r2SCAN+rVV10 predicts that Y2NBr3 (C2/m, No. 12) has a conduction-band mass along the layers of 1.4 mₑ, a m*_DOS (electrons) of 1.5 mₑ, an effective density of states in the conduction band at 300 K of 4.7e+19 per cm³, a ΔE to next CB of 1.29 eV, a hole effective mass mh* of 3.1 mₑ and an in-plane effective mass of holes of 2.1 mₑ.
r2SCAN shifted to the HSE06 gap + spin-orbit coupling predicts that ordered K0.6Na0.4I0.6Br0.4 (I4/mmm, No. 139) has a direct absorption onset at α = 1 μm⁻¹ of 4.25 eV, a calculated absorption onset energy minus bandgap of 0.08 eV, a direct absorption onset at α = 10 μm⁻¹ of 5.69 eV, an α_dir(589 nm) of 0.00 per μm and an ideal solar cell efficiency for a 0.5 μm thick absorber with direct absorption only of 0.0 %.
r2SCAN+U+rVV10 gives CdMn3Br8 (R-3m, No. 166) an electron effective mass in the ab plane of 0.38 mₑ and a c-axis electron effective mass of 0.79 mₑ.
r2SCAN meta-GGA gives Ca2Pd12P7 (P-3, No. 147) an elastic stiffness constant C11 of 216 GPa, an elastic stiffness constant C12 of 143 GPa, an elastic stiffness constant C13 of 105 GPa, an elastic stiffness constant C33 of 167 GPa, an elastic stiffness constant C44 of 27.2 GPa and an elastic stiffness constant C14 of -2.3 GPa.
r2SCAN meta-GGA predicts that PaNpN2Se (I4mm, No. 107) has a distance to the convex hull of 0.0 meV/atom, an E_coh of 6.51 eV/atom, a volumetric mass density of 10.24 g/cc and a ΔHf (incl. SOC) of -1.917 eV/atom.
r2SCAN meta-GGA predicts that La4Si2O7Se3 (I41/amd, No. 141) has a bandgap pressure coefficient αP of 18.7 meV/GPa, a calculated band gap volume deformation potential of -1.97 eV, a calculated rate of change of the minimum vertical gap with the natural logarithm of volume of -1.88 eV and a bulk modulus of elasticity of 105 GPa.
r2SCAN meta-GGA predicts that Mg2ZnNpO6 (R3, No. 146) has an electron effective mass in the ab plane of 3.4 mₑ and a c-axis electron effective mass of 3.3 mₑ.
r2SCAN+U predicts that Ag3Mn(PO4)2 (P-1, No. 2) has a ΔEf of -1.75 eV/atom.
r2SCAN meta-GGA predicts that V6W5Ru (Immm, No. 71) has a V–Ru nearest-neighbor distance of 2.63 angstrom and a V–W nearest-neighbor distance of 2.64 angstrom.
r2SCAN+rVV10 predicts that La4Cu3Sb8 (P-4m2, No. 115) has an average net Bader charge per La atom of 1.51 e, an average net Bader charge per Cu atom of -0.16 e and an average net Bader charge per Sb atom of -0.69 e.
r2SCAN meta-GGA gives La2MnPt3Ga4 (P-4m2) a ρλ along the worst axis of 43.3 ×10⁻¹⁶ Ω m².
r2SCAN shifted to the HSE06 gap gives VAsO4 (Pnna) an index of refraction along a at a wavelength of 589 nm of 2.53, a refractive index along the b axis at 589 nm of 2.51 and a refractive index n in the crystallographic c direction at λ = 589 nm of 2.63.